Simulation summary

9R-BaGeO3 (R-3m) by DFT-LDA => formation energy per atom -2.7 eV/atom
OsO₂BrCl (Fmm2, orthorhombic) by MACE-MPA-0 (machine-learned potential) (remark: doubtful: it includes the strain energy of another functional's geometry) => formation energy per atom -0.9 eV/atom